Computed values

Within rev-vdW-DF2, the reaction Ir(acac)(CO)2* → Ir(CH3C(O)CC(CH3)O)(CO)2* + H* on Ir(111) precovered with 5.0 O per nm² (1.61 nm² cell, acac: acetylacetonate) (remark: this method missed its lab check on clean surfaces' barriers; the clean surface's cell may differ in width) is found to have an energy of the transition state less that on the clean surface, both relative to the gas of 0.79 eV. the reaction NH3* → NH2* + H* on Rh(111) precovered with 7.9 NH per nm² (1.01 nm² cell) was studied in RPBE//rev-vdW-DF2 (remark: the layer rearranges into a higher form than its reference, and a lower one may exist; it binds differently on the clean surface), where its energy of the transition state less that on the clean surface, both relative to the gas equals 0.83 eV. Within optB88-vdW//rev-vdW-DF2, the reaction SiH3Cl* → SiH3* + Cl* on Si-terminated C54-TiSi2(111) precovered with 10.3 Cl per nm² (1.36 nm² cell) (remark: the same calculation in rev-vdW-DF2 missed its lab check on clean surfaces' barriers; the layer has a lower arrangement that the search missed; the barrier may be too high, as the path starts above the reactants' lowest state; the surface itself rearranges; counts from the reactant's rearranged layer; the top may be too high, as its layer is in a higher form than the reactant's; may include a further rebuilding of the surface; the clean surface's value is doubtful) is found to have an energy of the transition state less that on the clean surface, both relative to the gas of 2.10 eV. the elementary step MoOCl4* → MoCl4* + O* on Cl-covered Mo(110) with 8.0 preadsorbed Cl atoms per nm² (in-plane cell area 1.12 nm²) was studied in RPBE//rev-vdW-DF2 (remark: the layer rearranges into a higher form than its reference, and a lower one may exist; it binds differently on the clean surface), where its energy of the transition state less that on the clean surface, both relative to the gas equals 4.64 eV.